DFT results

Task: estimate the DFT-r2SCAN result for La2RhPt3Sn4 (space group P-4m2, No. 115) (at 2 GPa).
Answer: volume strain εV -1.655 %

Q: What does DFT-r2SCAN give for Tl-2212 (Ba2CaCu2Tl2O8) (at 4 GPa)?
A: The volume strain εV is -3.814 %.

Task: estimate the DFT-r2SCAN result for Ga7NP3As3 (space group R3m, No. 160) (at 1.5 GPa).
Answer: volume strain εV -1.685 %

Q: What does r2SCAN+D3(BJ) give for 1T-Nb2CS2 (at 1.5 GPa)?
A: The volume strain εV is -2.021 %.

Task: estimate the rVV10 result for Sr3In2O4Te2 (space group R-3m, No. 166) (at 1.5 GPa).
Answer: volume strain εV -3.018 %

Task: estimate the DFT-HSE06 result for MgZn5S4Se2 (space group P3m1, No. 156) (at 1 GPa).
Answer: volume strain εV -1.379 %

Q: What does HSE06+D3 give for CO2 (carbon dioxide) (space group R-3c, No. 167) (at 4 GPa)?
A: The volume strain εV is -22.17 %.

Q: What does HSE06+D3 give for ordered PtS1.6Se0.4 (space group P-3m1, No. 164) (at 1.5 GPa)?
A: The volume strain εV is -6.157 %.

Task: estimate the DFT-r2SCAN result for ordered SnS0.4Se0.2Te0.4 (space group R-3m, No. 166) (at 6 GPa).
Answer: volume strain εV -9.199 %

Q: What does DFT-r2SCAN give for SnGe12Si (space group R3m, No. 160) (at 4 GPa)?
A: The volume strain εV is -4.991 %.

Task: estimate the r2SCAN+rVV10 result for GePbC2 (space group P3m1, No. 156) (at 2 GPa).
Answer: volume strain εV -2.057 %

Task: estimate the DFT-HSE06 result for Na2AgTlF6 (space group R3, No. 146) (at 2.5 GPa).
Answer: volume strain εV -5.540 %

Task: estimate the DFT-PBEsol result for FeCo5Al4 (space group P4/mmm, No. 123) (at 5 GPa).
Answer: volume strain εV -2.389 %

Task: estimate the DFT-r2SCAN result for NaTiS2 (sodium titanium disulfide) (space group P-3m1, No. 164) (at 10 GPa).
Answer: volume strain εV -10.93 %

Task: estimate the DFT-PBEsol result for Nd2FeCoO6 (space group P4/mmm) (at 15 GPa).
Answer: volume strain εV -6.468 %

Q: What does DFT-HSE06 give for ordered Mg0.125Cd0.75Zn0.125S (space group P-42m, No. 111) (at 2 GPa)?
A: The volume strain εV is -3.010 %.